Simulation summary

Cl (I-43m) was studied in DD-RSH-CAM, where its computed smallest direct gap equals 7.746 eV.

Within DSH, trigonal Cu₂LaO₄Y (P3̄m1) is found to have a computed smallest direct gap of 4.849 eV.

monoclinic Ag₃P₁₁ (Cm) was studied in PBEsol+D3, where its computed smallest direct gap equals 1.134 eV.

orthorhombic InO (Immm) was studied in HSE12s, where its computed smallest direct gap equals 1.798 eV and its hole mass (harmonic mean over directions) equals 0.306 m_e.